Simulation summary

With a mean-field microkinetic model on r2SCAN+rVV10//rev-vdW-DF2 (worse than guessing on published processes), we obtain for the thermal ALD cycle Ru(Me-amd)2(CO)2 / purge / H2O / purge for Ru on Ru(10-15) (doses: 10 Pa for 2 s then 100 Pa for 10 s, with 5 s purges, Me-amd: N,N'-dimethylacetamidinate) (remark: this model missed its lab check; every site acts as a step edge in the model; the precursor already loosens a ligand as it lands; the model has no sink for the precursor's carbon, so any that stays limits growth; no growth of Ru; that may be false, as this functional puts deposition too far uphill; not yet steady) a net GPC (Ru, 100 °C) of 0.018 atoms/nm².